crystal  case  functional  remark  result
Mo(CO)6 on clean Cu(111)  coverage 1.14 per nm², intact  r2SCAN+rVV10  at best metastable, as a reacted form is lower in r2SCAN+rVV10  deformation energy of the surface 0.00 eV; deformation energy of the adsorbate 0.01 eV; interaction energy of the deformed adsorbate and surface -0.45 eV; nonlocal dispersion term of the adsorption energy -0.41 eV
H-passivated Si(111) with a single H on every outermost Si atom  reaction Si-H* + BCl3 → Si-BCl2* + HCl (ligand exchange on a hydrogen-ended surface), 1.15 nm² cell  HSE06-D3(BJ)//r2SCAN+rVV10  its k-points omit Γ, so the gap may be too wide  computed gap of the thin slab with its surface states (before the step) 1.85 eV; highest occupied level of the slab (before the step, relative to vacuum) -5.27 eV; lowest unoccupied level of the slab (before the step, relative to vacuum) -3.42 eV; computed gap of the thin slab with its surface states (at the transition state) 1.86 eV; computed gap of the thin slab with its surface states (after the step, with any gaseous product gone) 1.86 eV; highest occupied level of the slab (after the step, with any gaseous product gone, relative to vacuum) -5.42 eV
an NbOI2-type monolayer of NbOCl2  relaxed from a polar start  HSE06 on r2SCAN+rVV10 geometries  not checked against measurements  in-plane 2D polarization 140 pC/m; effective charge of a metal atom over its polar displacement 9.6 e
gas-phase reaction MnCp(CO)2(PH3) → MnCp(CO)(PH3) + CO  -  CCSD(T)//PBE0-D3(BJ)  -  bond dissociation enthalpy at 298 K 216.7 kJ/mol